Computed values

compound & symmetry & case & theory & remark & result \\
\hline
FeGa$_{2}$Al$_{6}$ & P-62m & (10-10) face, 6.1 Å thin film & MS-B86bl & doubtful: it includes the strain energy of another functional's geometry & surface energy 0.90 J/m² \\
BaSrPtGe & R3m & (11-20) face, 4.4 Å thin film & HSE12s & - & work function 2.77 eV \\
Pt$_{4}$Ag & R-3m & (10-11) face, 7.2 Å thin film & r2SCAN+D3(BJ)-ATM & - & N(E) within ~0.2 eV of E$_{F}$ 1.241 states/eV per atom \\
MgRhNiIn & F-43m & neutral hydrogen interstitial, 32 atoms per supercell & PBEsol & doubtful & N(E) within ~0.4 eV of E$_{F}$ 0.442 states/eV per atom \\
MgZn2SnSe4 & I-42m & - & SCAN+rVV10 & - & volume 26.5 Å3/atom \\
Li$_{2}$MgRuO$_{4}$ & P2/m & neutral antisite magnesium on the lithium sublattice (site 1 of 2), 32-site supercell, all Δμ = 0 relative to the elemental phases & PBEsol & - & energy of formation -1.07 eV \\
SrPSe3 & P21/c & S substituting for Se (site 2 of 3), 1 in 24 & SevenNet-0+D3(BJ) (machine-learned potential) & - & energy of substitution -0.40 eV \\
Sc3TeSe & P21/m & (010) surface, 5.8 Å film & r²SCAN & doubtful: the cell's symmetry or starting geometry may have kept it from a lower structure & work function 3.23 eV \\